Simulation summary

When W5Si3 (pentatungsten trisilicide) (No. 140) (stoichiometric compound) is calculated with r2SCAN + transition-state theory with r2SCAN vibrations (remark: this method missed its lab check on diffusion in compounds; leaves out a mechanism that could be faster; a lower path may exist), the Arrhenius activation energy at 300 °C of the net-transport (not tracer) diffusivity of W (in the basal plane) is 5.02 eV, the log10 of the net-transport (not tracer) diffusivity of W in cm²/s at 100 °C (in the basal plane) is -67.9, the log10 of the net-transport (not tracer) diffusivity of W in cm²/s at 300 °C (in the basal plane) is -44.3, the log10 of the net-transport (not tracer) diffusivity of W in cm²/s at 400 °C (in the basal plane) is -37.7, the prefactor of the net-transport (not tracer) diffusivity of W (in the basal plane) is 0.8 cm²/s and the activation volume of the net-transport (not tracer) diffusivity of W (in the basal plane) is 1.20 atomic volumes.